Calculated properties

Cs₂Sr₂PBi in P4mm; DFT-PBEsol; θ_D from the mean sound velocity: 127.8 K
CsGaCdBr6 in P312, on the lattice of CsScCdBr6; DD-r²SCANH; computed E_gap: 5.25 eV
TiRhAg₂ in I4/mmm; SCAN+rVV10; cell volume per atom: 15.4 A^3/atom
Hf₂Mn₃Ga in R3̄m, +0.5% biaxial strain parallel to (0001); DFT-r2SCAN (remark: without LO-TO splitting); maximum zone-center phonon frequency (no LO-TO splitting): 347 cm^-1
B2NP in Pmn21; DFT-r2SCAN; effective mass of electrons: 0.61 m₀
AlBNP in P3m1, pressurized to 15 GPa; M06-2X; computed minimum direct band gap: 4.875 eV
Sr₂AuO₄ in I4/mmm; DFT (LDA) (remark: without LO-TO splitting); maximum zone-center phonon frequency (no LO-TO splitting): 706 cm^-1
KHfO3 in C2/m; MACE-MPA-0 (machine-learned potential); lowest ω_opt(Γ) (< 0 if imaginary): 87.43 cm^-1
Ti₂TaAlC₂ in P3m1; DFT-r2SCAN; density ρ: 7.050 g cm⁻³; ⟨d_NN⟩: 2.245 Å; length of lattice vector a: 3.091 Å; c lattice constant: 18.65 Å; average distance from the Ta site to its first coordination shell: 2.203 Å
MgYAu₂Cd₂ in P3̄m1, +1.5% equibiaxial strain in (0001), other strain components zero; HSE12; computed E_gap: 0.00 eV
CuBiW₂O₈ in P1, +1% biaxial strain parallel to (001); DFT-r2SCAN; lowest ω_opt(Γ) (< 0 if imaginary): 44.93 cm^-1; orientationally averaged electronic relative permittivity ε_r,∞: 5.972; long-wavelength index of refraction (isotropic average): 2.444
CuIn₃P₂Te₂ in P4̄m2; MS2; computed minimum direct band gap: 0.233 eV
Sr₉Te₂Se in C2/m, fixed Ba₉Te₂Se cell; DFT-HSE06; average DOS within approximately ±0.4 eV of the Fermi level: 0.759 states/eV per atom
Cd5Se3Te2 in C2/m; PET-OMAD-S (machine-learned potential); formation energy: -0.38 eV/atom
In₄GaP₄As in Imm2; PET-MAD-S 1.6 (machine-learned potential); lowest ω_opt(Γ) (< 0 if imaginary): 49.32 cm^-1
C49 zirconium disilicide, -1% biaxial strain parallel to (001); DFT-HSE06 (remark: without LO-TO splitting); maximum zone-center phonon frequency (no LO-TO splitting): 454 cm^-1